First-principles data

thallium platinum fluoride TlPtF3 (Pm-3m) by BLYP => bulk modulus B 66 GPa
InAsS4 (I-4) by PET-OMat-S (machine-learned potential) => bulk modulus B 13 GPa